First-principles data

compound & symmetry & method & result \\
\hline
Ba2LaRuO6 (barium lanthanum ruthenium oxide) & P-1, No. 2 & DFT (PBEsol) & net spin moment 0.3 Bohr magnetons per atom \\
intermetallic TiTcNiAl & F-43m, No. 216 & DFT (r2SCAN) & Hill-averaged Poisson ratio 0.267; polycrystalline longitudinal sound velocity 6.895 km s⁻¹; isotropic aggregate VS 3.887 km s⁻¹; Debye temperature (elastic) 541.6 K \\